formula, system, method, remark, "insertion energy at the most favorable site (from the gas phase, negative when bound, median across 5 cells) [eV]"
densified vitreous SiO₂, one Cl2 molecule, rev-vdW-DF2 on r2SCAN+rVV10 geometries, "not checked against measurements; the glass is a bond-switching model; for the intact gas, which may also react with the glass", 0.42
borophosphosilicate glass with a 3:2:14 molar ratio of boron to phosphorus to silicon (model composition Si₂₈B₆P₄O₇₅), one H2 molecule, PBE0-D3(BJ) on r2SCAN+rVV10 geometries, not checked against measurements; the glass is a bond-switching model, -0.15